Formula; System; Functional; Remark; Interface distance d from the film's terminal cations to the electrode's first atomic layer [Å]; Rumpling of the electrode's first atomic plane [Å]; net Bader charge on the half of the electrode adjacent to the interface [e/nm²]; Average Bader charge per O atom in the film's outermost O layer [e]; Height of the film's outermost O atom relative to its last cation plane [Å]
short-circuited Pt(001)/PbTiO3(001)/Pt(001) capacitor with a tetragonal P4mm film; 17 cation planes thick, ending in TiO2, fcc Pt strained to fit the film, abrupt single-domain model, with Hf in place of all the outermost cations at its top interface, polarized toward the top interface, at the interface that the polarization points toward; r2SCAN+rVV10; not checked against measurements; 2.33; 0.00; -3.78; -1.28; -0.66